Computed values

Crystal  Case  Method  Remark  Lower bound on log10 of the ratio of the uptake rate on Cl-terminated SiGe to that on SiO2 at 400 °C  Lower bound on log10 of the ratio of the uptake rate on Cl-terminated SiGe to that on SiO2 at 500 °C  Lower bound on log10 of the ratio of the uptake rate on Cl-terminated SiGe to that on SiO2 at 600 °C  Upper limit of log10 uptake-rate selectivity for Cl-terminated SiGe over SiO2 at 400 °C  Upper limit of log10 uptake-rate selectivity for Cl-terminated SiGe over SiO2 at 500 °C  Upper limit of log10 uptake-rate selectivity for Cl-terminated SiGe over SiO2 at 600 °C
Si0.5Ge0.5(100)-(2×1), with one Cl on each dimer atom versus amorphous SiO2 with 4.1 OH per nm²  initial uptake of B2H6 with no inhibitor, precursor partial pressure 10 Pa  transition-state theory on HSE06-D3(BJ)//r2SCAN+rVV10 (no better than guessing on published processes)  r2SCAN+rVV10 missed its lab check on sticking probabilities; first steps on ideal surfaces, not a film's selectivity; one patch of a glass that a learned potential made; the limits are for a further step that takes 1 s or no time; the slab has a lower form; this approach missed its lab check on selectivity; uptake on Cl-terminated SiGe may be too low  -12.8  -12.8  -12.9  -6.7  -5.8  -5.1